Computed values

r²SCAN+U+rVV10 gives NiO<sub>2</sub> (space group #227) a m<sub>h</sub>* along the lightest direction of 6.19 m_e, an effective hole mass m<sub>h</sub>* along the direction of largest mass of 6.19 m_e, a depth of the highest opposite-spin valence state below the valence band maximum of 0.00 eV and a vertical energy spacing from the valence band edge to the next band below of 0.17 eV.
r²SCAN+rVV10 predicts that Zn<sub>3</sub>AsI<sub>3</sub> (space group #25) has a m<sub>h</sub>* along the lightest direction of 0.17 m_e, an effective hole mass m<sub>h</sub>* along the direction of largest mass of 43.99 m_e, a hole DOS mass of 1.32 m_e, a vertical energy spacing from the valence band edge to the next band below of 0.69 eV, a minimum splitting between the top two valence bands near the VBM of 0.31 eV and a depth of the highest opposite-spin valence state below the valence band maximum of 0.00 eV.